Calculated properties

Q: What does rev-vdW-DF2 give for H2(ads) on C6H6-precovered Mo(110) with a C6H6 areal density of 2.3 × 10^14 cm⁻² (A = 1.75 nm²) (remark: this method missed its lab check on clean surfaces)?
A: The adsorption energy (negative if bound) is -0.42 eV.

Q: What does CCSD(T)//ωB97X-D3(BJ) give for the gas-phase dissociative electron attachment e⁻ + MoCl4I → MoCl3I⁻ + Cl (remark: not checked against measurements; some of this molecule's thresholds have a large triples correction)?
A: The thermochemical threshold energy at 0 K is -0.97 eV.

Q: What does CCSD(T)//ωB97X-D3(BJ) give for the gas-phase ion-pair formation e⁻ + MoF → Mo⁺ + F⁻ + e⁻ (remark: not checked against measurements)?
A: The thermochemical threshold energy at 0 K is 8.51 eV.

Q: What does BEEF-vdW on rev-vdW-DF2 geometries give for an ordered monolayer of the thiol C12H10S (R-SH → RS* + ½ H2, R = biphenyl-4-yl) on clean copper (111) surface (coverage 3.64 molecules nm⁻², 1 per surface cell) (remark: not checked against measurements; without the metal adatoms that real thiolates bind)?
A: The reaction energy per molecule (from the uncoated surface and the gas, negative if favourable) is -1.19 eV.

Q: What does transition-state theory on optB88-vdW//r2SCAN+rVV10 give for tetrakis(dimethylamido)molybdenum adsorbed on a full inhibitor layer of (dimethylamino)trimethylsilane (bound by SiMe3(NMe2) + H* → SiC3H9* + C2H7N; 2.8 per nm²), less one molecule per cell, on amorphous SiO2 with 4.1 OH per 100 Å² of surface (in-plane cell area 1.45 nm², pressure of the gas 10 Pa) (remark: not checked against measurements; one patch of a glass that a learned potential made; the slab has a lower form; with estimated vibrations)?
A: The log10 of the equilibrium fractional coverage by the intact molecule, ignoring reactions (250 °C) is -6.4.

Task: estimate the PBEsol on HSE06 geometries result for Ru(Zn) in wurtzite ZnO (P63mc) (charge +3, spin 1/2, about Cs symmetry, nucleus: O with 1 Ru at 1.77 Å and 2 Zn at 2.17 Å, 1.77 Å from the atom with the most spin) (remark: the sign means little, as η is near 1).
Answer: quadrupole coupling eQVzz/h of ¹⁷O -3.54 MHz

Task: estimate the a collision-limit estimate on PBE0-D3(BJ) result for the gas-phase reaction MgCp2(NHMe2) → MgCp2 + HNMe2 (remark: not checked against measurements).
Answer: log10 of an upper bound on the high-pressure rate constant in s⁻¹ (200 °C) 11.9 and log10 of an upper bound on the high-pressure rate constant in s⁻¹ (300 °C) 13.0

Task: estimate the DFT-HSE06 result for F(O)-V(O) in theta-Al2O3 (lowest-energy configuration for each charge state) (remark: not checked against measurements).
Answer: change in formation energy at a hydrostatic volume change of -1.5% (charge -1, Fermi level at the valence band top) 50 meV, change in formation energy at a hydrostatic volume change of +1.5% (charge -1, Fermi level at the valence band top) -63 meV, change in formation energy at -2% biaxial strain in the (001) plane (charge -1, Fermi level at the valence band top) 184 meV, change in formation energy at +2% biaxial strain in the (001) plane (charge -1, Fermi level at the valence band top) -286 meV, change in formation energy at -1% strain under uniaxial stress along [100] (charge -1, Fermi level at the valence band top) 14 meV and change in formation energy at +1% strain under uniaxial stress along [100] (charge -1, Fermi level at the valence band top) -24 meV

Task: estimate the RPBE + Boltzmann transport result for tetragonal CaNiN (P42/mmc) (remark: the same calculation in r2SCAN missed its lab check).
Answer: phonon-limited resistivity at 373 K (along a) 4.04 μΩ cm, phonon-limited resistivity at 373 K (along c) 180 μΩ cm and phonon-limited resistivity at 373 K (averaged over directions) 6.00 μΩ cm

Q: What does DD-PBE0 give for O interstitial defect in amorphous InGaZnO4 (at a site where it rests at charge 0 as a peroxide ion, with O bonded to Zn at 2.05 Å, Ga at 2.07 Å, and O bonded to Ga at 1.95 Å, Zn at 2.10 Å, In at 2.28 Å) (remark: a learned potential made the glass; not checked against measurements, and a related check on crystals missed; a single hole may be bound too weakly; one site in one model)?
A: The effective correlation energy U is -0.07 eV.

Task: estimate the r2SCAN+rVV10 result for the reaction Cl* + H* → HCl(g) (recombinative desorption) at neighbouring atoms of two dimers in one row (Si-Cl and Si-H) on otherwise H-covered Si(001)-2×1, with one Ga atom as the first atom's partner in its dimer (no H on Ga, 2.36 nm² cell).
Answer: zero-point correction to the activation barrier -0.09 eV and zero-point correction to the reaction energy (to the separated products) -0.08 eV

Task: estimate the DFT-r2SCAN result for an O atom (bonded to 1 In and 3 Zn at 1.97 to 2.10 Å) in amorphous In-Ga-Zn oxide (In:Ga:Zn = 1:1:4) (defect-free, quenched sample 3) (remark: such values missed their lab check; a learned potential made the glass).
Answer: quadrupole coupling C_Q of ¹⁷O -2.97 MHz and field-gradient asymmetry η 0.82

Task: estimate the binary-encounter-Bethe (BEB) theory on Hartree-Fock orbitals with an ωB97M-V threshold result for gaseous HfO2 (name: hafnium dioxide) (remark: not checked against measurements; Hartree-Fock's electronic state may differ from DFT's).
Answer: electron-impact ionization rate coefficient (Maxwellian electrons, kT = 2 eV) 2.7e-16 m³/s, electron-impact ionization rate coefficient (Maxwellian electrons, kT = 3 eV) 2.1e-15 m³/s, electron-impact ionization rate coefficient (Maxwellian electrons, kT = 5 eV) 1.3e-14 m³/s and electron-impact ionization rate coefficient (Maxwellian electrons, kT = 10 eV) 6e-14 m³/s

Task: estimate the r2SCAN + Boltzmann transport with a constant mean free path result for Ba5Al5Pb (P-6m2) (r2SCAN structure) (remark: not checked against measurements).
Answer: transverse orbital magnetoresistance Δρ/ρ (averaged over three axes, with field times mean free path at 100 T nm) 1.3 %, transverse orbital magnetoresistance Δρ/ρ (averaged over three axes, with field times mean free path at 1000 T nm) 31 %, longitudinal orbital magnetoresistance Δρ/ρ (averaged over three axes, with field times mean free path at 100 T nm) 0.29 % and longitudinal orbital magnetoresistance Δρ/ρ (averaged over three axes, with field times mean free path at 1000 T nm) 4.2 %

Q: What does HSE06 on r2SCAN+rVV10 geometries give for an unsupported (001) nanosheet comprising 6 cationic layers of m-Hf0.5Zr0.5O2 (P21/c) (alternating Hf and Zr planes, 1 O per surface per 27 Å² cell replaced by 2 F each) (remark: not checked against measurements; the k-mesh can miss a band edge)?
A: The ionisation energy (face with the higher vacuum level) is 8.31 eV, the ionisation energy (face with the lower vacuum level) is 8.23 eV, the electron affinity (face with the higher vacuum level) is 2.99 eV, the electron affinity (face with the lower vacuum level) is 2.92 eV and the calculated band gap (counting any surface states) is 5.31 eV.

Q: What does HSE06 + Boltzmann transport with a constant mean free path give for hexagonal CaGa2 (P63/mmc) (r2SCAN-optimized geometry) (remark: the same calculation in r2SCAN missed its lab check; the mean Hall coefficient's sign depends on the scattering that is assumed)?
A: The ordinary weak-field Hall coefficient at 295 K (negative if electron-like) (field along a) is 0.684 ×10⁻¹⁰ m³/C, the ordinary weak-field Hall coefficient at 295 K (negative if electron-like) (field along c) is -17.1 ×10⁻¹⁰ m³/C and the ordinary weak-field Hall coefficient at 295 K (negative if electron-like) (averaged over directions) is -5.24 ×10⁻¹⁰ m³/C.

Q: What does PBE0-D3(BJ) give for the gas-phase reaction ZrCp2Cl2 + H2O → ZrCp2Cl(OH) + HCl (remark: not checked against measurements; the saddle lies below the separated products; the barrier from the reactants' complex may be much higher)?
A: The activation enthalpy at 298 K (one step, from separated reactants) is 22.3 kJ/mol and the activation entropy at 298 K and 1 bar (one step, from separated reactants) is -156 J/(mol K).

Task: estimate the HISS result for Si dangling bond with two Si and one O back bonds near the Si(001)/Al2O3 interface (0.6 Å into the Si from interface 1, the upper (001) face of Si against Al2O3, total charge 0, reaction: Si• + HF → Si-F + H) (remark: one path at one site in one model; a route with other bond changes is lower; the released atom ends up bonded, not free; not checked against measurements).
Answer: energy of the transition state relative to the neutral dangling bond alone and HF in the gas 1.28 eV

Task: estimate the r2SCAN + a Boltzmann size-effect model result for B19 WIr (Pmma) ((100) single crystal, in-plane transport perpendicular to [010], fully diffuse surface scattering (p = 0)) (remark: not checked against measurements; its bulk resistivity comes from a calculation that missed its lab check).
Answer: square-wire resistivity at 295 K (5 nm wide) 30.3 μΩ cm, square-wire resistivity at 295 K (10 nm wide) 20.5 μΩ cm and square-wire resistivity at 295 K (20 nm wide) 15.7 μΩ cm

Q: What does rev-vdW-DF2//r2SCAN+rVV10 give for an inhibitor layer of trimethylamine (bound by NMe3 → C3H8N* + ½ H2) on pristine Ru(0001) (supercell area of 1.57 nm²) (remark: r2SCAN+rVV10 missed its lab check on layers' densities and losses)?
A: The reaction energy per added molecule (from 0 to 0.6 per nm²) is -1.11 eV, the reaction energy per added molecule (from 0.6 to 1.3 per nm²) is -0.96 eV, the reaction energy per added molecule (from 1.3 to 1.9 per nm²) is -0.86 eV, the reaction energy per added molecule (from 1.9 to 2.5 per nm²) is -0.68 eV and the reaction energy per added molecule (from 2.5 to 3.2 per nm²) is -0.16 eV.

Task: estimate the TASK on r2SCAN+rVV10 geometries result for a PbTiO3(001) thin-film capacitor (polar tetragonal P4mm phase) with Rh-terminated RhAl(001) electrodes at zero bias (short circuit) (16 cation planes thick, ending in TiO2 below and PbO above, CsCl-type RhAl strained to fit the film, abrupt single-domain model) (remark: not checked against measurements; the electrode is strained by up to 7.8%; carriers spilled into the film in r2SCAN+rVV10, so barriers and fields reflect a pinned band edge, not the interface; such voltages were far off in lab checks, mostly with the wrong sign).
Answer: built-in voltage (top electron barrier minus bottom, at zero displacement field) 0.56 V

Q: What does DFT-PBEsol give for Mg-doped tetragonal (P42/nmc) Hf0.5Zr0.5O2 with Mg on 6.25% of cation sites and compensating vacancies on 3.12% of O sites (epitaxially strained to the (111) plane of the polar phase at +2% biaxial strain, in its own lowest-energy orientation, single Hf15Zr15Mg2O62 SQS) (remark: not checked against measurements; the tetragonal cell is distorted, and is tetragonal only on average)?
A: The calculated band gap (counting any defect levels) is 3.94 eV.

Q: What does r2SCAN on HSE06 geometries give for F(i)-F(i) in hexagonal GaN (charge -1, spin 1/2, about Cs symmetry, nucleus: Ga with 4 N at 1.90 to 1.97 Å, 1.9 Å from the atom with the most spin, mean of 2 alike)?
A: The net spin on the atom (in its Voronoi cell) is -0.009 electrons.

Q: What does DFT (LDA) give for monoclinic (P21/c) ZrO2 with Nd on 18.8% of the cation sites and compensating vacancies on 4.69% of the O sites (stress-free, one quasi-random Zr26Nd6O61 cell)?
A: The mean static permittivity (at fixed strain) is 20.3, the lowest principal static permittivity (at fixed strain) is 17.9, the middle principal static permittivity (at fixed strain) is 20.5 and the highest principal static permittivity (at fixed strain) is 22.4.